First-principles data

* beta-SiC, C-site F, defect charge +2, spin moment 1 μ_B, 1×10²⁰ defects per cm³, phonon-electron scattering not included: r2SCAN + T-matrix and Boltzmann transport (remark: this method missed its lab check on dopants that give free carriers; the defect's scattering is probably a little low; leaves out scattering by the defect's spin or reorientation; rough, as an atom is too loosely held to be harmonic) average inverse phonon lifetime due to defects at 2 THz 15 ns⁻¹, average inverse phonon lifetime due to defects at 3 THz 150 ns⁻¹, average inverse phonon lifetime due to defects at 4 THz 19 ns⁻¹, average inverse phonon lifetime due to defects at 6 THz 100 ns⁻¹, average inverse phonon lifetime due to defects at 8 THz 180 ns⁻¹, average inverse phonon lifetime due to defects at 12 THz 85 ns⁻¹